First-principles data

Task: estimate the HISS result for copper replacing cobalt (Cu_Co) in Pb3CoZr5 (P63/mcm) (on 1 of 4 sublattice sites).
Answer: DOS within ~0.4 eV of E_F 0.620 states/eV per atom

Q: What does DFT-r2SCAN give for AlGa2Co3 (P4/mmm)?
A: The DOS within ~0.4 eV of E_F is 0.545 states/eV per atom.

Task: estimate the HSE12 result for Zr3Ti3CoSe2 (P31m).
Answer: DOS within ~0.4 eV of E_F 0.434 states/eV per atom

Task: estimate the r2SCAN+SOC result for Al8Ga2V (P-1).
Answer: DOS within ~0.4 eV of E_F 0.393 states/eV per atom

Task: estimate the DFT-PBEsol result for Zr3HfN4 (P4/mmm).
Answer: DOS within ~0.4 eV of E_F 0.325 states/eV per atom

Q: What does DFT-PBEsol give for a neutral Pt vacancy (site 2 of 5) in Pt5Cu6 (P1) (33-atom cell)?
A: The DOS within ~0.4 eV of E_F is 0.714 states/eV per atom.

Task: estimate the DFT-PBEsol result for a neutral palladium-on-aluminum antisite defect (Pd_Al) in Al3CuNiPdZr3 (P-6) (periodic cell with 27 atoms).
Answer: DOS within ~0.4 eV of E_F 0.715 states/eV per atom

Q: What does MS-B86bl give for Mn2TaHf (P4/mmm)?
A: The DOS within ~0.4 eV of E_F is 0.793 states/eV per atom, the spin polarisation near the Fermi level is -29.20 % and the maximum site-projected spin moment is 0.306 μ_B.